[PBEsol] trigonal ordered Ta0.5Nb0.5WC [P3m1]: bulk modulus = 290 GPa
[MACE-MPA-0 (machine-learned potential)] rhombohedral Be2Mg3Se5 [R3m]: bulk modulus = 57 GPa
[r2SCAN] trigonal SrCa2Sb2 [P-3m1]: bulk modulus = 33 GPa
[PBEsol] orthorhombic Pb2SnSSe2 [Imm2]: bulk modulus = 56 GPa
[PBEsol] cubic IrIn2 [Fm-3m]: bulk modulus = 122 GPa
[r2SCAN] orthorhombic Sc2AlN3 [Immm]: bulk modulus = 224 GPa
[PBEsol] trigonal TlCu3O2 [P-3m1] (remark: doubtful: it relaxed to a cell whose proportions differ from the given one's by over 8%): bulk modulus = 30 GPa
[PBEsol] In2Al4P5Bi [P3m1]: bulk modulus = 69 GPa
[HSE06+D3(BJ)] MgGa2Te4 [R-3m]: bulk modulus = 36 GPa
[rVV10] monoclinic SrKTlO2 [C2/m]: bulk modulus = 37 GPa
[PBEsol] rhombohedral YPdCu4 [R3m]: bulk modulus = 129 GPa
[PET-OMAD-S (machine-learned potential)] cubic Cu2P [Fm-3m]: bulk modulus = 127 GPa
[PET-MAD-S 1.6 (machine-learned potential)] Fr2KAsH2F4 [I4/mmm]: bulk modulus = 28 GPa
[r2SCAN] tetragonal Ba2CaWO6 [I4/m]: bulk modulus = 124 GPa
[PBEsol] cubic NbFe4Au [F-43m]: bulk modulus = 232 GPa
[SevenNet-0 (machine-learned potential)] tetragonal TaNbWRu [P4mm]: bulk modulus = 204 GPa
[HISS] monoclinic ordered LaAlSe1.5S0.5 [Pm]: bulk modulus = 56 GPa
[PET-OMat-S (machine-learned potential)] trigonal In2GeSTe2 [P3m1]: bulk modulus = 36 GPa
[PBEsol] Ta2Pd5RuSi4 [I4/mmm]: bulk modulus = 213 GPa
[HSE06] tetragonal MoCo4Al3 [P4/mmm]: bulk modulus = 108 GPa
[PBEsol] rhombohedral Co3Al2 [R-3m]: bulk modulus = 154 GPa
[PBEsol] HgHf2Ti [P4/mmm]: bulk modulus = 120 GPa
[SevenNet-l3i5 (machine-learned potential)] tetragonal MnCoZn4 [P4/mmm] (remark: doubtful: it relaxed to a cell whose proportions differ from the given one's by over 8%): bulk modulus = 101 GPa
[EAM (force field)] hexagonal Ti3Co2Cu3 [P-62m]: bulk modulus = 100 GPa
[PBEsol] hexagonal Ti3IrRhIn3 [P-6]: bulk modulus = 145 GPa
[PET-OMat-S+D3(BJ) (machine-learned potential)] monoclinic ordered BCl1.5I1.5 [Pm]: bulk modulus = 6 GPa
[MACE-MPA-0 (machine-learned potential)] tetragonal VGe2W3 [P4/mmm]: bulk modulus = 217 GPa
[SevenNet-l3i5 (machine-learned potential)] AgCaAlTe3 [P1] (remark: doubtful): bulk modulus = 37 GPa
[PET-MAD-S 1.6 (machine-learned potential)] AlPbO3 [P-31m]: bulk modulus = 90 GPa
[PET-MAD-S 1.6 (machine-learned potential)] HfTa3Ga4Sb4 [I4mm]: bulk modulus = 105 GPa
[SevenNet-l3i5 (machine-learned potential)] orthorhombic ZnYAl4 [Immm]: bulk modulus = 74 GPa
[PET-OMAD-S (machine-learned potential)] orthorhombic Hf2CuB2 [Cmmm]: bulk modulus = 166 GPa